First-principles data

| Crystal | Space group | Theory | Result |
|---|---|---|---|
| Fe₃PtO | Pm3̄m, cubic | r²SCAN | closest Fe–O contact distance 1.97 Å; closest Fe–Pt contact distance 2.78 Å |
| Co₄Ir₃ | P1̄, triclinic | r²SCAN | closest Co–Ir contact distance 2.56 Å; first-neighbor distance r(Co–Co) 2.57 Å |
| CaAg3Sn3 | R-3 | r²SCAN | closest Ag–Sn contact distance 2.83 Å; closest Ca–Ag contact distance 3.14 Å |
| Sc₂ZrP₂ | P4/mbm, tetragonal | r²SCAN | closest Sc–P contact distance 2.67 Å; closest Zr–P contact distance 2.69 Å |
| ScMnNi | Imma, orthorhombic | r²SCAN | closest Mn–Ni contact distance 2.49 Å; closest Sc–Ni contact distance 2.83 Å |
| HfWZn₄ | F4̄3m, cubic | r²SCAN | first-neighbor distance r(Zn–Zn) 2.48 Å; closest Hf–Zn contact distance 2.93 Å; closest W–Zn contact distance 2.93 Å |
| Ba₂PoO₄ | I4/mmm, tetragonal | r²SCAN | closest Po–O contact distance 2.20 Å; closest Ba–O contact distance 2.51 Å |
| Y₂PdSn₄ | Amm2, orthorhombic | r²SCAN | closest Pd–Sn contact distance 2.56 Å; first-neighbor distance r(Sn–Sn) 2.86 Å; closest Y–Sn contact distance 3.19 Å |
| La₆RuPdPt₂ | R3, rhombohedral | r²SCAN | closest La–Ru contact distance 2.87 Å; closest La–Pt contact distance 2.95 Å; closest La–Pd contact distance 3.00 Å |
| I₂BrCl | Cmc2₁, orthorhombic | r²SCAN+rVV10 | closest I–Cl contact distance 2.41 Å; closest I–Br contact distance 2.74 Å |
| Na₄HgBr₄ | I4/m, tetragonal | r²SCAN+rVV10 | closest Na–Br contact distance 2.86 Å; closest Na–Hg contact distance 3.44 Å |
| Li2UNb3N6 | C2/m | r²SCAN | closest Nb–N contact distance 2.11 Å; closest Li–N contact distance 2.21 Å; closest U–N contact distance 2.22 Å |